Simulation summary

Q: What does DFT-PBEsol give for zirconium titanium zinc silicide (Zr₃Ti₃Zn₂Si) [P-62m, No. 189]?
A: The incompressibility is 122 GPa.

Task: estimate the r²SCAN+D3(BJ) result for RbAgC2 [P4/mmm].
Answer: lowest zone-center optical phonon frequency (negative if imaginary) 42.36 cm-1, ε_∞ (isotropic average) 3.215, long-wavelength refractive index n_∞ averaged over polarisation directions 1.793 and refractive index difference n_e − n_o 0.454

Task: estimate the HISS result for CrRb₃O₃F₃ [R3, No. 146] (remark: without LO-TO splitting).
Answer: highest optical phonon frequency at Γ 1004 cm-1

Q: What does DFT-HSE06 give for Ta₃Au intermetallic [P4/mmm, No. 123]?
A: The computed energy gap is 0.00 eV.
Experiment gives Ta3Au (A15, Pm-3n) a band gap of 0 eV (a metal, no gap).

Q: What does optB88-vdW give for WTeSe₄ [P2/m, No. 10]?
A: The V/N is 26.4 Å³/atom.

Q: What does PET-OMat-S (machine-learned potential) give for ordered Na₀.₈K₀.₂I [Immm, No. 71] (remark: without LO-TO splitting)?
A: The highest optical phonon frequency at Γ is 145 cm-1.

Task: estimate the vdW-DF-C09 result for Ta₄P₄Te₃Se [C2, No. 5] (remark: doubtful: it includes the strain energy of another functional's geometry).
Answer: formation energy -0.52 eV atom⁻¹

Task: estimate the DFT-PBEsol result for AuAg₃ intermetallic [Pmm2, No. 25].
Answer: resistivity ρ at 300 K 2.7 uOhm cm